Q: What does PBEsol give for calcium and zirconium co-doped zinc blende GaN, 8.33 at.% Ca and 8.33 at.% Zr on the cation sublattice (stress-free, one quasi-random Ga40Ca4Zr4N48 cell) (remark: not checked against measurements)?
A: The energy relative to the wurtzite phase is 28.2 meV per formula unit.

Task: estimate the r2SCAN+rVV10 result for the reaction P=O + NH3 → P(NH2)-OH of one molecule with one P=O bond in BPSG dielectric containing three boron and two phosphorus atoms per 14 silicon atoms (represented by Si28B6P4O75) (at one 1.46 Å bond picked for a low product, with the attacked P bonded to 4 O, and the double bond's O to 1 P) (remark: the glass is a bond-switching model).
Answer: zero-point correction to the transition-state energy (relative to the free gas and the empty glass) 0.03 eV

Task: estimate the r2SCAN+rVV10 on rev-vdW-DF2 geometries result for an ordered monolayer of the alkyne C20H38 (R-C≡CH → RCC* + ½ H2, R = octadecyl) on clean Cu(111) (3.64 molecules per nm², 1 per cell) (remark: not checked against measurements).
Answer: reaction energy per molecule (from the uncoated surface and the gas, negative if favourable) -2.48 eV and work function of the uncoated surface 4.95 eV

Q: What does r2SCAN+rVV10 give for epitaxial W strained to the in-plane lattice of Pt(111) (3 monolayers) (remark: the slab's magnetism may be an artefact)?
A: The work function is 5.36 eV, the shortest distance from the first layer to substrate Pt is 2.69 Å, the Bader charge per atom of the first layer is 0.41 e, the magnitude of the top layer's Hirshfeld spin moment per atom is 0.00 μB and the top layer's d-band centre relative to the Fermi level is 0.20 eV.

Q: What does r2SCAN+rVV10 on rev-vdW-DF2 geometries give for an ordered monolayer of the phosphonic acid C2H7O3P (R-PO(OH)2 → RPO3H* + ½ H2, R = ethyl) on bare TiN(100) (3.2 molecules per nm², 2 per cell) (remark: this kind of calculation missed its lab check; such changes were mostly too negative)?
A: The change in work function on coating is 0.47 eV.

Task: estimate the dielectric-dependent range-separated hybrid r2SCAN result for vanadium on Hf's site in free-standing monolayer 1T-HfS2 (remark: the defect holds the carrier little better than the perfect sheet does; one charge is never the lowest in HSE06 (negative U); such values missed their lab check).
Answer: transition level above valence band (+1/0) 0.14 eV, transition level below conduction band (+1/0) 2.92 eV and transition level relative to the vacuum level (+1/0) -7.36 eV

Task: estimate the r²SCAN result for Eu-doped tetragonal (P42/nmc) HfO2 with Eu on 12.5% of cation sites and compensating vacancies on 3.12% of O sites (stress-free, one quasi-random Hf28Eu4O62 cell) (remark: not checked against measurements; the tetragonal cell is distorted, and is tetragonal only on average).
Answer: mean optical permittivity 4.63

Q: What does rev-vdW-DF2 give for formation of cyclo[CH2CH2CH2CHCHCH]* and H* from cyclo[CH2CH2CH2CH2CHCH]* on the Mo(321) facet?
A: The C-H distance in the transition state (breaking bond) is 1.53 Å, the magnitude of the transition state's imaginary frequency (rigid slab) is 735 cm-1, the net Bader charge on the adsorbate in the transition state is -0.66 e and the zero-point correction to the forward barrier is -0.09 eV.